DFT results

* bare (110) face of RuAl, C atom (in CH3; bonded to 3 H, and to 2 Ru of the surface) of reacted SiMe3F (split into C2H6FSi (on Ru) and CH3 (on Ru)), θ = 1.00 nm⁻²: RPBE ΔSCF on r2SCAN+rVV10 geometries (remark: its lab check passed, but had no case like this; other products may be lower) core-level C 1s binding energy (from the Fermi level, calibrated to one measured line) 283.92 eV
* H-terminated Si(100)-(2×1) (one H per dimer atom), C atom (in CHF2; bonded to H and 2 F, and to Si of the surface) of reacted CF2 (turned into CHF2 (with H from the slab, on Si)), θ = 0.85 nm⁻²: r2SCAN ΔSCF on r2SCAN+rVV10 geometries (remark: other products may be lower) core-level C 1s binding energy (from the vacuum level of the adsorbate-free surface, calibrated to one measured line) 293.04 eV
* bare (100) face of TiN, C atom (bonded to H, 2 C and Ru; one of 4 alike) of intact adsorbed tricarbonyl(1,3-cyclohexadiene)ruthenium, θ = 0.86 nm⁻²: RPBE ΔSCF on r2SCAN+rVV10 geometries (remark: its lab check passed, but had no case like this; the hole is probably overscreened in this small cell; a charge-transfer final state, so the main line may lie higher) core-level C 1s binding energy (from the Fermi level, calibrated to one measured line) 284.70 eV
* Ru(0001) (clean surface), C atom (in C14H16Ru; bonded to H, 2 C and Ru, and to Ru of the surface) of reacted Ru(EtCp)2 (split into C14H16Ru (on Ru) and 2 × H (on Ru)), θ = 0.99 nm⁻²: r2SCAN ΔSCF on r2SCAN+rVV10 geometries (remark: its lab check passed, but had no case like this; other products may be lower) core-level C 1s binding energy (from the Fermi level, calibrated to one measured line) 284.43 eV
* Ir(111), with a quarter layer of O in fcc hollows (2×2), C atom (bonded to 3 H and N; one of 3 alike) of intact adsorbed NMe3, coverage 0.98 per nm²: RPBE ΔSCF on r2SCAN+rVV10 geometries (remark: its lab check passed, but had no case like this) core-level C 1s binding energy (from the Fermi level, calibrated to one measured line) 285.13 eV
* clean NiSi(010) (Pnma setting, b the shortest axis), C atom (bonded to H and 2 C, and to Si of the surface) of intact adsorbed pyridine, θ = 0.89 nm⁻²: RPBE ΔSCF on r2SCAN+rVV10 geometries (remark: its lab check passed, but had no case like this; the thin slab distorts; the surface is metastable, as it has a lower form) core-level C 1s binding energy (from the Fermi level, calibrated to one measured line) 284.76 eV
* gaseous triethylindium (InEt3), C atom (bonded to 3 H and C; one of 3 alike), one molecule in free space: r2SCAN ΔSCF on r2SCAN+rVV10 geometries (remark: its lab check passed, but lacked some of these elements) core-level C 1s binding energy (from the vacuum level, calibrated to one measured line) 290.26 eV, core-level C 1s binding-energy shift (relative to C bonded to 4 H in gaseous CH4) -0.58 eV, initial-state part of the C 1s shift (relative to C bonded to 4 H in gaseous CH4) 0.17 eV, final-state (screening) part of the C 1s shift (relative to C bonded to 4 H in gaseous CH4) -0.75 eV
* uncovered (111) face of CoSi2 with a terminal silicon–cobalt–silicon trilayer, C atom (in C4CoO4; bonded to O and Co; C-O 1.14 Å, C-Co 1.78 Å; one of 4 alike) of reacted Co2(CO)8 (split into 2 × C4CoO4 (on Co and Si)), θ = 0.91 nm⁻²: PBEsol ΔSCF on r2SCAN+rVV10 geometries (remark: its lab check passed, but had no case like this; other products may be lower) core-level C 1s binding energy (from the Fermi level, calibrated to one measured line) 286.64 eV